[DFT (PBEsol)] Mg₈SSeTe₆ in Pm, No. 6: one-third of the trace of the high-frequency dielectric tensor = 5.416, orientationally averaged refractive index in the long-wavelength limit = 2.327
[r²SCAN+D4] Al₄As₄InSb in Imm2, No. 44, under 6 GPa pressure (remark: doubtful): one-third of the trace of the high-frequency dielectric tensor = 9.019, orientationally averaged refractive index in the long-wavelength limit = 3.003
[SG4] CaLa2ZrO6 in R3: one-third of the trace of the high-frequency dielectric tensor = 4.563, orientationally averaged refractive index in the long-wavelength limit = 2.136, Δn (ne − no) = -0.065
[DFT (PBEsol)] AuGaSe₄Si in I4̄, No. 82 (remark: doubtful): one-third of the trace of the high-frequency dielectric tensor = 9.580, orientationally averaged refractive index in the long-wavelength limit = 3.095